DFT results

- SnMgS2 (P4mm): rev-vdW-DF2 enthalpy of formation -0.80 eV atom⁻¹
- tetragonal TiZrBa2O6 (P4mm), (001) in-plane biaxial strain of -1.5%: DFT (PBEsol) atomic volume 13.5 A^3/atom
- Ag2O3 (Fdd2), -1% uniaxial strain along [001]: DFT (PBE) calculated Eg 0.48 eV
- YAgOSe (R3m), on the lattice of YAgOTe: r2SCAN meta-GGA calculated Eg 0.44 eV